At the detailed balance with unit sticking on r²SCAN+rVV10//rev-vdW-DF2 level, Al(CH3CH(CH2)CH3)2(N(CH3)2) adsorbed on Al-terminated Al3Ti(110) (remark: the same calculation in rev-vdW-DF2 missed its lab check on binding energies) shows a log10 of the desorption rate constant in s⁻¹ (200 °C) of -0.7, a log10 of the desorption rate constant in s⁻¹ (300 °C) of 2.7 and a log10 of the desorption rate constant in s⁻¹ (400 °C) of 5.2.

At the detailed balance with unit sticking on r²SCAN+rVV10//rev-vdW-DF2 level, HN(CH₃)₂(ads) on Rh(111) (remark: the same calculation in rev-vdW-DF2 missed its lab check on binding energies; the slab's lower magnetic state isn't used) shows a log10 of the desorption rate constant in s⁻¹ (200 °C) of 0.8, a log10 of the desorption rate constant in s⁻¹ (300 °C) of 3.6 and a log10 of the desorption rate constant in s⁻¹ (400 °C) of 5.5.

At the detailed balance with unit sticking on rev-vdW-DF2 level, C₂H₂(ads) on W(110) (remark: this method missed its lab check on binding energies) shows a log10 of the desorption rate constant in s⁻¹ (200 °C) of -30.6, a log10 of the desorption rate constant in s⁻¹ (300 °C) of -22.2 and a log10 of the desorption rate constant in s⁻¹ (400 °C) of -16.4.

At the detailed balance with unit sticking on RPBE//rev-vdW-DF2 level, atomic I adsorbed on Ru/Si-terminated CsCl-type RuSi(110) (remark: the same calculation in rev-vdW-DF2 missed its lab check on binding energies) shows a log10 of the desorption rate constant in s⁻¹ (200 °C) of -8.2, a log10 of the desorption rate constant in s⁻¹ (300 °C) of -4.3 and a log10 of the desorption rate constant in s⁻¹ (400 °C) of -1.6.

According to detailed balance with unit sticking on r²SCAN+rVV10//rev-vdW-DF2, SiI₄* on Si-terminated Mo₅Si₃(110) (remark: the same calculation in rev-vdW-DF2 missed its lab check on binding energies) has a log10 of the desorption rate constant in s⁻¹ (200 °C) of -10.1, a log10 of the desorption rate constant in s⁻¹ (300 °C) of -5.3 and a log10 of the desorption rate constant in s⁻¹ (400 °C) of -2.1.

At the detailed balance with unit sticking on optB88-vdW//rev-vdW-DF2 level, CH₃C(CH₂)OH(ads) on Ir(211) (remark: the same calculation in rev-vdW-DF2 missed its lab check on binding energies) shows a log10 of the desorption rate constant in s⁻¹ (200 °C) of -3.5, a log10 of the desorption rate constant in s⁻¹ (300 °C) of 0.2 and a log10 of the desorption rate constant in s⁻¹ (400 °C) of 2.8.

At the detailed balance with unit sticking on optB88-vdW//rev-vdW-DF2 level, Cu(P(CH3)3)(acac) adsorbed on Cu(111) (acac: acetylacetonate) (remark: the same calculation in rev-vdW-DF2 missed its lab check on binding energies) shows a log10 of the desorption rate constant in s⁻¹ (200 °C) of -2.7, a log10 of the desorption rate constant in s⁻¹ (300 °C) of 0.9 and a log10 of the desorption rate constant in s⁻¹ (400 °C) of 3.4.

According to detailed balance with unit sticking on r²SCAN+rVV10//rev-vdW-DF2, cyclo[C(CH₃)CH₂CH₂CH₂CH](ads) on Ru(0001) (remark: the same calculation in rev-vdW-DF2 missed its lab check on binding energies) has a log10 of the desorption rate constant in s⁻¹ (200 °C) of -2.2, a log10 of the desorption rate constant in s⁻¹ (300 °C) of 1.4 and a log10 of the desorption rate constant in s⁻¹ (400 °C) of 3.8.

At the detailed balance with unit sticking on optB88-vdW//rev-vdW-DF2 level, CH₃CCH(ads) on Mo(110) (remark: the same calculation in rev-vdW-DF2 missed its lab check on binding energies) shows a log10 of the desorption rate constant in s⁻¹ (200 °C) of -23.4, a log10 of the desorption rate constant in s⁻¹ (300 °C) of -16.2 and a log10 of the desorption rate constant in s⁻¹ (400 °C) of -11.3.

According to detailed balance with unit sticking on RPBE//rev-vdW-DF2, SiH₃I adsorbed on the TiSi₂ (131) facet terminated by silicon and titanium (C54 structure, a axis shortest, c axis longest) (remark: the same calculation in rev-vdW-DF2 missed its lab check on binding energies; some starts fell apart, so it may be short-lived) has a log10 of the desorption rate constant in s⁻¹ (200 °C) of 8.6, a log10 of the desorption rate constant in s⁻¹ (300 °C) of 9.9 and a log10 of the desorption rate constant in s⁻¹ (400 °C) of 10.9.

According to detailed balance with unit sticking on rev-vdW-DF2, Al(CH₃)₂F* on Al-terminated RuAl(100) (remark: this method missed its lab check on binding energies) has a log10 of the desorption rate constant in s⁻¹ (200 °C) of -0.9, a log10 of the desorption rate constant in s⁻¹ (300 °C) of 2.5 and a log10 of the desorption rate constant in s⁻¹ (400 °C) of 4.8.

At the detailed balance with unit sticking on rev-vdW-DF2 level, SiO on Si-terminated tetragonal MoSi₂(112) (remark: this method missed its lab check on binding energies; the surface itself rearranges) shows a log10 of the desorption rate constant in s⁻¹ (200 °C) of -9.0, a log10 of the desorption rate constant in s⁻¹ (300 °C) of -4.6 and a log10 of the desorption rate constant in s⁻¹ (400 °C) of -1.5.